isolated system of one neutral phosphorus atom and one neutral germanium atom, lowest electronic state found, classical scattering by the repulsive part of the potential, by centre-of-mass energy | scalar-relativistic MP2 (remark: not checked against measurements) | elastic momentum-transfer cross section Q<sub>m</sub> at 100 eV 3.25 Å² | elastic momentum-transfer cross section Q<sub>m</sub> at 300 eV 1.89 Å² | elastic momentum-transfer cross section Q<sub>m</sub> at 1000 eV 0.975 Å² | elastic momentum-transfer cross section Q<sub>m</sub> at 3000 eV 0.456 Å²